With LAK on r²SCAN geometries, we obtain for an In atom (bonded to 7 O; to 6 O without the defect; 3.98 Å from the defect) at interstitial H (charge -1; as H on metal; nearest metals In at 1.8 Å, Ga at 2.5 Å, Ga at 2.8 Å, Ga at 2.9 Å and Ga at 3.0 Å) in amorphous In-Ga-O with In:Ga = 2:1 (remark: such values missed their lab check, which had only other elements; a learned potential made the glass; usually not the lowest form at this charge; includes a lasting rearrangement of the glass) a C_Q(¹¹⁵In) of 223 MHz.
With LAK on r²SCAN geometries, we obtain for an In atom (bonded to 4 O and 1 H; to 5 O without the defect; 1.97 Å from the defect) at an O vacancy holding one H (charge +1; as H on metal; the missing O was bonded to 3 In and 1 Ga; nearest metals In at 2.1 Å, In at 2.1 Å, Ga at 2.4 Å, In at 2.6 Å and In at 3.6 Å) in amorphous In-Ga-O with In:Ga = 3:1 (remark: such values missed their lab check, which had only other elements; a learned potential made the glass) a C_Q(¹¹⁵In) of -199 MHz.
Calculations on an In atom (neighbours O at 2.16, 2.23, 2.23, 2.27 and 2.31 Å; H at 1.86 Å; nearest metal Zn at 3.19 Å; 1.86 Å from the defect) at an O vacancy holding two H (charge +2; as one H on metal and a hydroxyl; the missing O was bonded to 2 In and 2 Zn; nearest metals Zn at 2.2 Å, In at 2.2 Å, Zn at 2.3 Å, In at 2.6 Å and In at 2.9 Å) in amorphous In-Zn oxide (In:Zn = 2:1) with DFT-r2SCAN (remark: such values missed their lab check, which had only other elements; a learned potential made the glass; includes a lasting rearrangement of the glass) yield a C_Q(¹¹⁵In) of -181 MHz and an EFG asymmetry parameter η of 0.83.
With HSE06 on r²SCAN geometries, we obtain for an In atom (bonded to 5 O at 2.08 to 2.25 Å) in amorphous In-Zn-O with In:Zn = 1:1 (defect-free, quenched sample 5) (remark: such values missed their lab check, which had only other elements; a learned potential made the glass) a C_Q(¹¹⁵In) of -261 MHz.
With DFT-r2SCAN, we obtain for an In atom (bonded to 6 O at 2.20 to 2.34 Å) in amorphous In-Ga-Zn oxide (In:Ga:Zn = 2:3:1) (defect-free, quenched sample 7) (remark: such values missed their lab check, which had only other elements; a learned potential made the glass; the sign means little, as η is near 1) a C_Q(¹¹⁵In) of -152 MHz and an EFG asymmetry parameter η of 0.98.
With LAK on r²SCAN geometries, we obtain for an In atom (bonded to 5 O; 3.07 Å from the defect) at interstitial H (charge -1; as a hydroxyl; nearest metals Zn at 2.5 Å, Zn at 2.7 Å, In at 2.8 Å, In at 2.8 Å and In at 2.9 Å) in amorphous In-Zn-O with In:Zn = 5:1 (remark: such values missed their lab check, which had only other elements; a learned potential made the glass; it may ionize in a larger cell; metals trap two of the electrons, and in HSE06 such forms are almost never as stable as charge +1) a C_Q(¹¹⁵In) of 206 MHz.
Calculations on an In atom (bonded to 5 O; 3.58 Å from the defect) at an O vacancy holding one H (charge -1; as H on metal; the missing O was bonded to 1 In and 3 Zn; nearest metals Zn at 1.9 Å, Zn at 2.1 Å, In at 2.3 Å, Zn at 2.4 Å and Zn at 2.8 Å) in amorphous In-Zn oxide (In:Zn = 1:2) with LAK on r²SCAN geometries (remark: such values missed their lab check, which had only other elements; a learned potential made the glass; it may ionize in a larger cell; metals trap two of the electrons, and in HSE06 such forms are almost never as stable as charge +1; the sign means little, as η is near 1) yield a C_Q(¹¹⁵In) of -164 MHz.
Calculations on an In atom (bonded to 4 O; to 5 O without the defect; 2.41 Å from the defect) at an O vacancy (charge +2; the missing O was bonded to 3 In; nearest metals In at 2.1 Å, In at 2.2 Å, In at 2.4 Å, Ga at 3.2 Å and In at 3.3 Å) in InGaZnO4 in the amorphous state with HSE06 on r²SCAN geometries (remark: such values missed their lab check, which had only other elements; a learned potential made the glass) yield a C_Q(¹¹⁵In) of 100 MHz.